DFT results

Calculations on Ga replacing B in Mn2LaBSi2 [P4/mmm, no. 123] (1 in 4) with DFT-HSE06 yield a DOS near E_F (about ±0.4 eV) of 0.231 states/eV per atom.